## Mg2PbGeO4 (#8)
LDA results
remark: doubtful: it includes the strain energy of another functional's geometry
E_form: -2.03 eV atom⁻¹

## ordered Cd0.5Hg0.25Zn0.25S (#8)
WC results
remark: doubtful: it includes the strain energy of another functional's geometry
E_form: -0.56 eV atom⁻¹

## Ti2WC2 (#127)
WC results
remark: doubtful: it includes the strain energy of another functional's geometry
E_form: -0.44 eV atom⁻¹

## Hf6PtSn (#143)
r²SCAN results
E_form: -0.44 eV atom⁻¹

## MgAgZn2Se4 (P1)
r²SCAN results
E_form: -0.73 eV atom⁻¹

## Sc4Sb2GeP (#164)
MACE-MPA-0 (machine-learned potential) results
E_form: -0.98 eV atom⁻¹

## PtNi2In (#119)
r²SCAN+rVV10 results
remark: doubtful: it includes the strain energy of another functional's geometry
E_form: -0.21 eV atom⁻¹

## Ti2NbMoS8 (#25)
r²SCAN+rVV10 results
E_form: -1.28 eV atom⁻¹

## Sc2Bi2Sb2Te9 (#8)
rev-vdW-DF2 results
E_form: -0.51 eV atom⁻¹

## Sc4In2GaN7 (#107)
revTPSS results
remark: doubtful: it includes the strain energy of another functional's geometry
E_form: -1.06 eV atom⁻¹

## SrAgAs (#109)
PBEsol results
E_form: -0.74 eV atom⁻¹

## Li3NpO4 (#69)
PBEsol results
E_form: -2.45 eV atom⁻¹

## Nb6C5P (#162)
PBEsol results
E_form: -0.49 eV atom⁻¹

## ordered MoReS3.5Te0.5 (#6)
rVV10 results
E_form: -0.57 eV atom⁻¹

## PdCdIn4 (P4/mmm)
HSE06 results
remark: doubtful: it includes the strain energy of another functional's geometry
E_form: -0.24 eV atom⁻¹

## Pt7LiCu4 (#25)
r²SCAN results
remark: doubtful: it includes the strain energy of another functional's geometry
E_form: -0.21 eV atom⁻¹

## Rh3Te2 (#155)
r²SCAN results
E_form: -0.25 eV atom⁻¹

## Ni8AgIn3 (P-6m2)
PBEsol results
E_form: 0.05 eV atom⁻¹

## NaAlTiSe4 (#82)
SevenNet-l3i5+D3(BJ) (machine-learned potential) results
E_form: -0.92 eV atom⁻¹

## AgFe2GaTe4 (#39)
BEEF-vdW results
remark: not the ground state; doubtful: it includes the strain energy of another functional's geometry
E_form: 0.04 eV atom⁻¹

## YAlCO (P63mc)
PBEsol results
E_form: -1.71 eV atom⁻¹

## Li2YSbS4 (#119)
r²SCAN results
E_form: -1.45 eV atom⁻¹

## Cd2Pd6B (Fm-3m)
rVV10 results
remark: doubtful: it includes the strain energy of another functional's geometry
E_form: -0.33 eV atom⁻¹

## WTa5Ti2 (#115)
MACE-MPA-0 (machine-learned potential) results
E_form: 0.06 eV atom⁻¹

## Hf4Zn2Cd5 (#10)
SevenNet-l3i5 (machine-learned potential) results
E_form: -0.07 eV atom⁻¹

## Y3RuZn3Ge2 (#189)
r²SCAN+SOC results
E_form: -0.66 eV atom⁻¹

## Pb4Ge7C5 (#6)
optB86b-vdW results
remark: doubtful: it includes the strain energy of another functional's geometry
E_form: 0.62 eV atom⁻¹

## Lu6TeO12 (#148)
PBEsol results
E_form: -3.19 eV atom⁻¹

## Mn3FeCo2 (#123)
MACE-MPA-0 (machine-learned potential) results
E_form: 0.00 eV atom⁻¹

## lanthanum vanadium trioxide (#12)
r²SCAN results
E_form: -3.27 eV atom⁻¹

## wurtzite-derived beryllium silicon nitride
PET-MAD-S 1.6 (machine-learned potential) results
E_form: -1.43 eV atom⁻¹

## Ti2InSi (#123)
HSE06 results
remark: doubtful: it includes the strain energy of another functional's geometry
E_form: -0.42 eV atom⁻¹